First-principles data

TcIrPtBe (space group P4mm, No. 99); DFT-r2SCAN; average volume per atom 13 Å^3/atom
CsNaPdP2 (space group C2/m, No. 12); r2SCAN+rVV10; magnetization M 0.0 Bohr magnetons per atom
Li(NH3)I (space group Cmc21, No. 36); vdW-DF3-opt2; average volume per atom 16 Å^3/atom
BaLaPd2P2 (space group P21, No. 4); DFT-r2SCAN; formation energy per atom -1.2 eV per atom
NaZn2ScO4 (space group R-3m); DFT-HSE06; average volume per atom 12 Å^3/atom
ZnScGaO4 (space group R3m, No. 160); a calculation of effective masses (r2SCAN on HSE06's structure, without spin-orbit coupling); minimum eigenvalue of the hole effective-mass tensor 1.68 m_e; vertical energy spacing from the valence band edge to the next band below 0.00 eV; minimum CB to CB+1 separation ΔE_min around the CBM 1.97 eV; closest approach in energy of the top valence band to the next lower band around the VBM 0.00 eV
LuHCl (space group P4/nmm, No. 129); r2SCAN+rVV10; minimum plasma frequency over polarization directions 1.24 eV; integrated solar absorptance A_sol of an optically flat surface 63 %; localized surface plasmon resonance quality factor −ε1/ε2 at 633 nm 0.00; 633 nm reflectivity 30 %; T_vis (daylight, 10 nm thick film) 48 %; reflectivity difference ΔR between polarisations at λ = 633 nm 3 points
LiGeBr3 (space group R-3, No. 148), window: 120 400; DFT-PBE; Raman shift of the strongest line from 120 to 400 cm⁻¹ 147 cm^-1; Raman efficiency of the most intense line between 120 and 400 cm⁻¹ 1310.5 10⁻⁹ per cm and steradian; total Raman scattering efficiency in the 120–400 cm⁻¹ range (excluding LO modes) 1570.5 10⁻⁹ per cm and steradian; contribution of the strongest Raman mode between 120 and 400 cm⁻¹ to the total peak area above 50 cm⁻¹ (without longitudinal optical modes) 20 %; maximum zone-center phonon frequency without the nonanalytic correction 230 cm^-1
PdTl4I2 (space group I4/mmm, No. 139); r2SCAN+rVV10; density ρ 7.84 g/cm3; energy above the convex hull of competing phases 104 meV per atom; cohesive energy 2.78 eV per atom; N(EF) 0.09 per eV per atom
Ca3MgSiO6 (space group R-3c, No. 167), element: Ca; a learned potential, harmonic, on a structure that the potential relaxed and DFT didn't; frequency of the softest zone-centre optic mode with a machine-learning interatomic potential (negative when imaginary) 190 cm^-1; highest Γ-point phonon frequency without LO-TO splitting (machine-learning potential) 718 cm^-1; lowest cell-doubling zone-boundary phonon frequency (MLIP, imaginary modes shown as negative) 121 cm^-1; imaginary soft-mode frequency from an ML potential (most negative value, 0 if none) 0 cm^-1; MLIP maximum phonon frequency 790 cm^-1; MLIP-predicted mean phonon wavenumber 393 cm^-1
CaSnP2Se6 (space group P1, No. 1); DFT-r2SCAN; magnetization M 0.0 Bohr magnetons per atom
K4MgAs2 (space group R-3m); r2SCAN+rVV10; magnetization M 0.0 Bohr magnetons per atom
Ga2Hf5N3 (space group R-3m, No. 166); DFT-r2SCAN; density ρ 12.22 g/cm3; energy above the convex hull of competing phases 49 meV per atom; cohesive energy 6.53 eV per atom; N(EF) 0.30 per eV per atom
LiPt2Cu (space group R-3m, No. 166); DFT-PBEsol; line resistivity at 8 nm linewidth and 300 K (square cross-section, spin-orbit effects included) 8.1 μΩ·cm
BaAu2H (space group Imm2, No. 44); DFT-r2SCAN; ρ(300 K) 22 μΩ·cm
TbOsPO (space group P4/nmm, No. 129); DFT-r2SCAN; average volume per atom 16 Å^3/atom